| crystal | symmetry | theory | result |
|---|---|---|---|
| Zr2MoNi | P4/mmm | r2SCAN | CIE L* 80; CIELAB red-green coordinate a* 0.00; CIELAB yellow-blue coordinate b* 5; C* value in CIELAB color space 5 |
| Mn2FeNiN | P4/mmm | r2SCAN | R at λ = 450 nm 44 %; R at λ = 550 nm 46 %; R at λ = 633 nm 47 %; R at λ = 650 nm 47 % |
| LaCuAl2 | Cmcm | r2SCAN | La 5d partial density of states at the Fermi level per eV per La atom 1.11; La 4f partial density of states at the Fermi level per eV per La atom 0.073; Cu 3d partial density of states at the Fermi level per eV per Cu atom 0.13; Al 3p partial density of states at the Fermi level per eV per Al atom 0.48 |
| BaMg2Ga3 | Cmcm | r2SCAN | interband part of Im ε(ω) at a photon energy of 0.5 eV 26; interband part of Im ε(ω) at a photon energy of 0.75 eV 32; interband part of Im ε(ω) at a photon energy of 1 eV 30; interband part of Im ε(ω) at a photon energy of 1.25 eV 34; interband part of Im ε(ω) at a photon energy of 1.5 eV 31; interband part of Im ε(ω) at a photon energy of 2 eV 27 |
| Sr4SnTe5 | I4 | r2SCAN+rVV10 | average volume per atom 36 Å3/atom |
| Cs2HgSiF6 | Fm-3m | r2SCAN | average volume per atom 20 Å3/atom |
| Sr3Pd8Bi | R3m | r2SCAN | optical absorption per unit volume of a small spherical particle in water between 400 and 700 nm 17 μm²/μm³; optical absorption per unit volume of a small spherical particle in water between 700 and 1350 nm 5.6 μm²/μm³ |
| IrZn5 | Cmmm | r2SCAN | dNN(Zn–Zn) 2.66 Å; nearest-neighbour Ir–Zn distance 2.67 Å |